five-coordinate site of α-AlF₃(011̄2), reaction Al* + 3 F* + CH3SH(g) → Al vacancy + AlF2(SCH3)(g) + HF(g) at a top Al atom (originally bonded to 5 F), 1.92 nm^2 surface supercell; RPBE//r2SCAN+rVV10 (remark: r2SCAN+rVV10 missed its lab check on which materials etch); overall reaction energy per atom removed 3.91 eV
non-crystalline HfO₂ with 6.7 F atoms per square nanometre, reaction Hf* + 4 F* + TMEDA(g) → Hf vacancy + HfF4(TMEDA)(g) (TMEDA = tetramethylethylenediamine) at a top Hf atom (originally bonded to 5 F and 1 O), 1.19 nm^2 surface supercell; ωB97M-V//r2SCAN+rVV10 (remark: not checked against measurements; one patch of a glass that a learned potential made; the surface is metastable, as it has a lower form); overall reaction energy per atom removed 2.29 eV
amorphous AlOF (a-AlOF), reaction Al* + 3 F* + Sn(acac)2(g) → Al vacancy + AlF2(acac)(g) + SnF(acac)(g) at a top Al atom (originally bonded to 4 F and 2 O), rebuilt surface, 1.39 nm² simulation cell; rev-vdW-DF2//r2SCAN+rVV10 (remark: r2SCAN+rVV10 missed its lab check on which materials etch; one site of one small amorphous model); overall reaction energy per atom removed 3.37 eV
InF₃(011̄2), reaction In* + 3 F* + 3 Hacac(g) → In vacancy + In(acac)3(g) + 3 HF(g) at a top In atom (originally bonded to 6 F), 1.17 nm^2 surface supercell; r2SCAN+rVV10 (remark: this method missed its lab check on which materials etch); overall reaction energy per atom removed 3.39 eV
LiF(100), reaction Li* + F* + CH3OH(g) → Li vacancy + Li(OCH3)(g) + HF(g) at a top Li atom (originally bonded to 5 F), 1.18 nm² cell; HSE06-D3(BJ)//r2SCAN+rVV10 (remark: r2SCAN+rVV10 missed its lab check on which materials etch); overall reaction energy per atom removed 4.93 eV
fluorinated α-Al2O3(0001), with 15.3 F per nm², reaction Al* + 3 F* + 2 H2(g) → Al vacancy + AlH2F(g) + 2 HF(g) at a top Al atom (originally bonded to 3 O and 3 F), 1.37 nm² cell; rev-vdW-DF2//r2SCAN+rVV10 (remark: r2SCAN+rVV10 missed its lab check on which materials etch); overall reaction energy per atom removed 7.29 eV
bulk solid GaF₃ (space group R-3c), etch reaction GaF3(s) + 2 HCOOH(g) → GaF(HCOO)2(g) + 2 HF(g); RPBE//r2SCAN+rVV10 (remark: only r2SCAN+rVV10 has a lab check's verdict); overall reaction energy per atom removed 0.92 eV
MgCl₂(101̄4), reaction Mg* + 2 Cl* + PMe3(g) → Mg vacancy + MgCl2(PMe3)(g) at a top Mg atom (originally bonded to 5 Cl), 1.56 nm^2 surface supercell; rev-vdW-DF2//r2SCAN+rVV10 (remark: not checked against measurements); overall reaction energy per atom removed 2.01 eV
SrF₂(111), reaction Sr* + 2 F* + Hacac(g) → Sr vacancy + SrF(acac)(g) + HF(g) at a top Sr atom (originally bonded to 7 F), 1.29 nm^2 surface supercell; rev-vdW-DF2//r2SCAN+rVV10 (remark: r2SCAN+rVV10 missed its lab check on which materials etch); overall reaction energy per atom removed 5.80 eV
fluorinated wurtzite ZnO(10-10), with 11.9 F per nm², reaction Zn* + 2 F* + 2 Ga(NMe2)3(g) → Zn vacancy + Zn(NMe2)2(g) + 2 GaF(NMe2)2(g) at a top Zn atom (originally bonded to 4 F and 1 O), 1.34 nm² cell; RPBE//r2SCAN+rVV10 (remark: r2SCAN+rVV10 missed its lab check on which materials etch; the last uptake includes an O atom's return to its site; the surface is metastable, as it has a lower form); overall reaction energy per atom removed 0.94 eV
bulk solid ZrF₄ (space group C2/c), etch reaction ZrF4(s) + 2 Hacac(g) → ZrF2(acac)2(g) + 2 HF(g); ωB97M-V//r2SCAN+rVV10 (remark: only r2SCAN+rVV10 has a lab check's verdict); overall reaction energy per atom removed 2.02 eV
bulk solid YF₃ (space group Pnma), etch reaction YF3(s) + TMEDA(g) → YF3(TMEDA)(g) (TMEDA = tetramethylethylenediamine); HSE06-D3(BJ)//r2SCAN+rVV10 (remark: only r2SCAN+rVV10 has a lab check's verdict); overall reaction energy per atom removed 2.29 eV
fluorinated β-phase Ga₂O₃(010) with 11.6 F per square nanometre, reaction Ga* + 3 F* + Zn(C2H5)2(g) → Ga vacancy + GaF2(C2H5)(g) + ZnF(C2H5)(g) at a top Ga atom (originally bonded to 3 F and 2 O), 1.37 nm^2 surface supercell; ωB97M-V//r2SCAN+rVV10 (remark: r2SCAN+rVV10 missed its lab check on which materials etch; the surface is metastable, as it has a lower form); overall reaction energy per atom removed 4.18 eV
beta-ZrF₄ (100), reaction Zr* + 4 F* + Hacac(g) → Zr vacancy + ZrF3(acac)(g) + HF(g) at a top Zr atom (originally bonded to 6 F), 1.54 nm^2 surface supercell; RPBE//r2SCAN+rVV10 (remark: r2SCAN+rVV10 missed its lab check on which materials etch); overall reaction energy per atom removed 0.75 eV
bulk NiCl2 (space group R-3m), etch reaction NiCl2(s) + CH4(g) → NiCl(CH3)(g) + HCl(g); ωB97M-V//r2SCAN+rVV10 (remark: only r2SCAN+rVV10 has a lab check's verdict); overall reaction energy per atom removed 4.40 eV
FeCl₂(101̄4), reaction Fe* + 2 Cl* + Hacac(g) → Fe vacancy + FeCl(acac)(g) + HCl(g) at a top Fe atom (originally bonded to 5 Cl), 1.50 nm^2 surface supercell; rev-vdW-DF2//r2SCAN+rVV10 (remark: r2SCAN+rVV10 missed its lab check on which materials etch; includes a rearrangement of the surface; its electronic state is in doubt; the vacancy's form may be peculiar to r2SCAN+rVV10); overall reaction energy per atom removed 1.23 eV
bulk solid CuCl₂ (space group C2/m), etch reaction CuCl2(s) + 2 HCOOH(g) → Cu(HCOO)2(g) + 2 HCl(g); r2SCAN+rVV10; overall reaction energy per atom removed 2.16 eV
bulk solid ScF₃ (space group Pm-3m), etch reaction ScF3(s) + HNMe2(g) → ScF2(NMe2)(g) + HF(g); HSE06-D3(BJ)//r2SCAN+rVV10 (remark: only r2SCAN+rVV10 has a lab check's verdict); overall reaction energy per atom removed 4.86 eV
F-covered bixbyite In₂O₃(111) with 3.4 F atoms per nm², reaction In* + 3 F* + HCl(g) → In vacancy + InF2Cl(g) + HF(g) at a top In atom (originally bonded to 3 O and 3 F), 1.78 nm^2 surface supercell; r2SCAN+rVV10 (remark: this method missed its lab check on which materials etch); overall reaction energy per atom removed 6.00 eV
ZnF₂(110), reaction Zn* + 2 F* + SiH4(g) → Zn vacancy + ZnHF(g) + SiH3F(g) at a top Zn atom (originally bonded to 5 F), 1.65 nm^2 surface supercell; HSE06-D3(BJ)//r2SCAN+rVV10 (remark: r2SCAN+rVV10 missed its lab check on which materials etch); overall reaction energy per atom removed 2.74 eV
LaF₃(0001), reaction La* + 3 F* + 2 CH3COOH(g) → La vacancy + LaF(CH3COO)2(g) + 2 HF(g) at a top La atom (originally bonded to 9 F), 1.33 nm^2 surface supercell; HSE06-D3(BJ)//r2SCAN+rVV10 (remark: r2SCAN+rVV10 missed its lab check on which materials etch); overall reaction energy per atom removed 5.50 eV
bulk SnF4 (space group I4/mmm), etch reaction SnF4(s) + PMe3(g) → SnF4(PMe3)(g); rev-vdW-DF2//r2SCAN+rVV10 (remark: only r2SCAN+rVV10 has a lab check's verdict); overall reaction energy per atom removed 0.04 eV
F-terminated m-ZrO₂(1̄11) (18.0 F nm⁻²), reaction Zr* + 4 F* + 4 CH3OH(g) → Zr vacancy + Zr(OCH3)4(g) + 4 HF(g) at a top Zr atom (originally bonded to already come out onto the surface, 6.4 Å from its site, and has 6 F), rebuilt surface, 1.33 nm² simulation cell; HSE06-D3(BJ)//r2SCAN+rVV10 (remark: r2SCAN+rVV10 missed its lab check on which materials etch; the surface has many rebuilt forms, and lower ones may exist; the surface is metastable, as it has a lower form); overall reaction energy per atom removed 4.19 eV
solid Ir (space group Fm-3m), etch reaction Ir(s) + 2 HCl(g) + 2 PMe3(g) → IrCl2(PMe3)2(g) + H2(g); rev-vdW-DF2//r2SCAN+rVV10 (remark: only r2SCAN+rVV10 has a lab check's verdict); overall reaction energy per atom removed -0.97 eV
amorphous HfF4, reaction Hf* + 4 F* + 2 Zn(C2H5)2(g) → Hf vacancy + HfF2(C2H5)2(g) + 2 ZnF(C2H5)(g) at a top Hf atom (originally bonded to 6 F), 1.39 nm² cell; ωB97M-V//r2SCAN+rVV10 (remark: r2SCAN+rVV10 missed its lab check on which materials etch; one site of one small amorphous model); overall reaction energy per atom removed 5.27 eV
bulk solid NiO (space group Fm-3m), etch reaction NiO(s) + 2 CH3OH(g) → Ni(OCH3)2(g) + H2O(g); r2SCAN+rVV10; overall reaction energy per atom removed 2.51 eV
clean TiO₂(110) (rutile), reaction Ti* + 4 HCOOH(g) → Ti vacancy holding 4 H + Ti(HCOO)4(g) at a top Ti atom (originally bonded to 5 O), 1.15 nm^2 surface supercell; HSE06-D3(BJ)//r2SCAN+rVV10 (remark: r2SCAN+rVV10 missed its lab check on which materials etch; sensitive to the slab's thickness); overall reaction energy per atom removed -0.37 eV
CoCl₂(101̄4), reaction Co* + 2 Cl* + 2 Hacac(g) → Co vacancy + Co(acac)2(g) + 2 HCl(g) at a top Co atom (originally bonded to 5 Cl), 1.49 nm^2 surface supercell; RPBE//r2SCAN+rVV10 (remark: r2SCAN+rVV10 missed its lab check on which materials etch; another spin state is close in energy; its electronic state is in doubt); overall reaction energy per atom removed 0.81 eV